DFT results

According to HSE06 at r2SCAN's lattice, the nitrogen–zinc complex (N_O–Zn_In) in bixbyite indium oxide (space group Ia-3) (defect charge +2, C1 point symmetry) has a N–O bond length at the defect of 1.246 Å.